First-principles data

According to PBEsol ΔSCF on r2SCAN+rVV10 geometries, an F atom (bonded to Hf; accepting an H bond from O; one of 3 alike) of intact adsorbed HfF4 on hydroxylated α-Al2O3 (0001) facet with bridge-bonded OH at a surface concentration of 15.3/nm² (coverage 0.73 per nm²) (remark: its lab check passed, but had no case like this) has a core-level F 1s binding energy (from the vacuum level of the adsorbate-free surface, calibrated to one measured line) of 688.27 eV.
According to PBEsol ΔSCF on r2SCAN+rVV10 geometries, an F atom (bonded to Hf; one of 4 alike) of intact adsorbed HfF4 on SiO2(101) (α-cristobalite, single SiOH: 4.9 nm⁻²) (coverage 0.61 per nm²) (remark: its lab check passed, but had no case like this) has a core-level F 1s binding energy (from the vacuum level of the adsorbate-free surface, calibrated to one measured line) of 690.96 eV.